Crystal & Theory & log10 of the forward reaction rate per site in s⁻¹ at unit coverages and 200 °C & log10 of the forward reaction rate per site in s⁻¹ at unit coverages and 300 °C & log10 of the forward reaction rate per site in s⁻¹ at unit coverages and 400 °C & log10 of the reverse reaction rate per site in s⁻¹ at unit coverages and 300 °C \\
\hline
Langmuir–Hinshelwood step EtCp_ad + O_ad → cyclo[C(CH$_2$CH$_2$)CHCHCHCH]_ad + OH_ad on Ru(10$\bar{1}$1) & harmonic transition-state theory on RPBE//rev-vdW-DF2 & -3.9 & -1.0 & 1.0 & 3.3 \\